Q: What does MACE-MPA-0 (machine-learned potential) give for Zr3Ti2O5 (C2/m)?
A: The atomic volume is 12.8 Å³/atom.

Q: What does r2SCAN give for Ag4AlGaB2S8 (C2)?
A: The atomic volume is 18.7 Å³/atom.